Computed values

Pt6SiGe3 (C2/m) by PET-OMAD-S (machine-learned potential) => average volume per atom 15.6 Å^3/atom
Si3C (Pmn21) by GFN1-xTB (tight binding) => average volume per atom 16.1 Å^3/atom
Sn2C (I-4m2) by r²SCAN => average volume per atom 21.9 Å^3/atom
Sc2S3 (P-3m1) by r2SCAN+D3(BJ) => average volume per atom 21.4 Å^3/atom